{"formula": "trigonal BaFeRhO6", "sg": "P312", "case": "pressure: 1.5 GPa", "xc": "PBEsol+SOC", "remark": "doubtful", "magnetization M [μB/atom]": 0.1}